## hexagonal Sr₃InN₃ (space group P6₃/m)
DFT-r2SCAN results
elastic constant C11: 126 GPa
elastic constant C12: 39.5 GPa
elastic constant C13: 38.4 GPa
elastic constant C33: 126 GPa
elastic constant C44: 40.4 GPa

## tetragonal YScMgAg (space group P4mm)
DFT-r2SCAN results
DOS at the Fermi level: 0.90 per eV per atom

## orthorhombic SrZnOS (space group Cmc2₁)
DFT-r2SCAN results
occupation n_3d per Zn atom: 9.9
mean energy of the filled zinc 3d states measured from the valence band edge: -5.15 eV
occupation n_2p per O atom: 5.4
mean energy of the filled oxygen 2p states measured from the valence band edge: -1.90 eV
occupation n_3p per S atom: 5.3
mean energy of the filled sulfur 3p states measured from the valence band edge: -1.54 eV

## RbCrPuO6 (space group P21)
r2SCAN+U results
average Bader charge of Rb: 0.92 e
average Bader charge of Cr: 2.18 e
average Bader charge of Pu: 2.54 e
average Bader charge of O: -0.94 e

## monoclinic C₈H₆CuN₃ (space group P2₁/c)
r2SCAN+rVV10 shifted to the HSE06 gap results
refractive index in the long-wavelength limit: 2.04
high-frequency relative permittivity: 4.16
index of refraction at 589 nm: 2.22
optical birefringence (λ → ∞): 0.118
birefringence at 589 nm: 0.133
E_onset (direct absorption, α = 1/μm): 2.63 eV

## monoclinic Ca₂ScSbO₆ (space group P2₁/m)
r2SCAN shifted to the HSE06 gap results
E_onset (direct absorption, α = 1/μm): 5.10 eV
calculated absorption onset energy minus bandgap: 0.39 eV
E_onset (direct absorption, α = 10/μm): 5.68 eV
direct contribution to the absorption coefficient at 589 nm: 0.00 per μm
photovoltaic efficiency limit of a 0.5 μm film from direct optical transitions: 0.0 %

## orthorhombic GdRhZn (space group Pnma)
DFT-r2SCAN results
net magnetic moment μ: 0.00 μ_B/atom

## triclinic C₂₀H₂₀CoN₂O₈ (space group P-1)
DFT-HSE06 results
calculated bandgap: 2.63 eV

## tetragonal Cu₃PSe₄ (space group I-42m)
r2SCAN shifted to the HSE06 gap results
calculated absorption onset energy minus bandgap: 0.08 eV
E_onset (direct absorption, α = 10/μm): 1.57 eV
direct contribution to the absorption coefficient at 589 nm: 32 per μm
photovoltaic efficiency limit of a 0.5 μm film from direct optical transitions: 28.3 %

## hexagonal AlCm₃TiS₇ (space group P6₃)
DFT-r2SCAN results
average Bader charge of Al: 2.35 e
mean net Bader charge per curium atom: 1.86 e
average Bader charge of Ti: 1.46 e
average Bader charge of S: -1.34 e

## trigonal Fr₂PuBr₆ (space group P-3m1)
r2SCAN+rVV10 shifted to the HSE06 gap results
ordinary refractive index at 589 nm: 2.01
index of refraction for c-polarized light (589 nm): 2.09

## orthorhombic TiP₂S₆ (space group Fdd2)
r2SCAN+rVV10 results
electron effective mass along the c axis: 2.2 mₑ
effective electron mass in the b direction: 8.6 mₑ
electron effective mass m_e* along the a direction: 11 mₑ

## monoclinic HgS₂O₇ (space group P2₁/c)
DFT-r2SCAN results
CBM effective mass: 1.10 mₑ

## tetragonal Nb₆MoFe (space group I4/mmm)
DFT-r2SCAN results
EFG tensor eigenvalue V_zz for Mo: -8.61 ×10²¹ V/m²
(V_xx − V_yy)/V_zz at the Mo site: 0.02
magnitude of the Mo quadrupole coupling constant: 4.58 MHz
highest NQR transition frequency for Mo: 1.37 MHz
EFG tensor eigenvalue V_zz for Fe: -0.57 ×10²¹ V/m²
(V_xx − V_yy)/V_zz at the Fe site: 0.21

## ZrNbGe (space group Pnma)
DFT-r2SCAN results
ε_2^inter(3 eV): 15
ε_2^inter(5 eV): 8.6

## Gd2CoSn4 (space group Amm2)
DFT-r2SCAN results
plasma energy: 2.43 eV
root-mean-square Fermi velocity: 3.59 ×10⁵ m/s
resistivity–mean free path product (ρλ): 31.4 ×10⁻¹⁶ Ω m²
lowest plasma frequency ω_p: 1.77 eV
maximum plasma frequency: 3.33 eV
ρλ along the most favorable axis: 17.0 ×10⁻¹⁶ Ω m²

## orthorhombic Hg₂I₃Cl (space group Pmm2)
r2SCAN+rVV10 shifted to the HSE06 gap results
refractive index n along [100] at λ = 589 nm: 2.45
refractive index along the b axis at 589 nm: 2.71
index of refraction for c-polarized light (589 nm): 2.55

## Ta2VSb (space group Ama2)
DFT-r2SCAN results
DOS at the Fermi level: 0.36 per eV per atom

## tetragonal CoS (space group P4/nmm)
r2SCAN+rVV10 results
formation energy from the elements: -0.36 eV/atom
experiment: CoS (P63/mmc): formation enthalpy = -20.2 kcal/mol (298 K)

## RaBi2Nb2O9 (space group Fmm2)
DFT-r2SCAN results
formation energy from the elements: -2.42 eV/atom

## trigonal Li₃Nb₆O₁₁ (space group P-3m1)
DFT-HSE06 results
highest Nb on-site moment magnitude within atom-centered spheres: 0.17 Bohr magnetons
highest O on-site moment magnitude within atom-centered spheres: 0.10 Bohr magnetons

## CrMnP (space group P-62m)
DFT-r2SCAN results
shear modulus G: 59.2 GPa
E-modulus: 142 GPa
Poisson ratio: 0.20
theoretical density: 5.60 g/cm^3
bulk modulus B: 79.0 GPa
A_U: 0.01

## orthorhombic Y₆Ir₅Zn (space group Immm)
DFT-r2SCAN results
average QTAIM atomic volume of Y: 14.1 Å³
average QTAIM atomic volume of Ir: 27.6 Å³
average QTAIM atomic volume of Zn: 20.4 Å³

## Mg7Zn3 (space group C2/m)
DFT-r2SCAN results
orbital-resolved DOS at E_F for Zn 3d (eV⁻¹ per Zn atom): 0.005

## orthorhombic Sr₆PdPt (space group Amm2)
r2SCAN+rVV10 results
elastic constant C11: 33.0 GPa
elastic constant C12: 18.1 GPa
elastic constant C13: 9.6 GPa
elastic constant C22: 47.7 GPa
elastic constant C23: 14.7 GPa
elastic constant C33: 32.0 GPa

## orthorhombic LaCu₂In₄ (space group Pnma)
DFT-r2SCAN results
DOS at the Fermi level: 0.31 per eV per atom

## orthorhombic Cs₂RbSnSb₂ (space group Ibam)
r2SCAN+rVV10 results
magnitude of the Rb quadrupole coupling constant: 18.6 MHz
highest NQR transition frequency for Rb: 9.42 MHz
EFG tensor eigenvalue V_zz for Sn: -0.41 ×10²¹ V/m²
(V_xx − V_yy)/V_zz at the Sn site: 0.74
EFG tensor eigenvalue V_zz for Sb: -29.5 ×10²¹ V/m²
(V_xx − V_yy)/V_zz at the Sb site: 0.59

## monoclinic ZrS₂ (space group C2/m)
DFT-r2SCAN results
hole eff. mass (7° from c): 0.64 mₑ
hole effective mass along the b axis: 1.1 mₑ
valence-band hole effective mass at an angle of 7° to the reciprocal axis a*: 1.2 mₑ

## orthorhombic Pt₂RhS₄ (space group Imma)
DFT-r2SCAN results
ε_2^inter(0.5 eV): 17
ε_2^inter(0.75 eV): 4.5
ε_2^inter(1 eV): 10
ε_2^inter(1.25 eV): 16
ε_2^inter(1.5 eV): 22
ε_2^inter(2 eV): 19

## orthorhombic Sc₃Ni₂Zn₉ (space group Immm)
DFT-r2SCAN results
mean atomic volume: 15.3 Å³/atom

## C13H20ClGaN2O2 (space group P-1)
r2SCAN+rVV10 shifted to the HSE06 gap results
E_onset (direct absorption, α = 1/μm): 3.94 eV
calculated absorption onset energy minus bandgap: 0.02 eV
E_onset (direct absorption, α = 10/μm): 4.11 eV
direct contribution to the absorption coefficient at 589 nm: 0.00 per μm
photovoltaic efficiency limit of a 0.5 μm film from direct optical transitions: 0.0 %

## hexagonal SrSnGe (space group P6₃/mmc)
DFT-r2SCAN results
formation energy from the elements: -0.54 eV/atom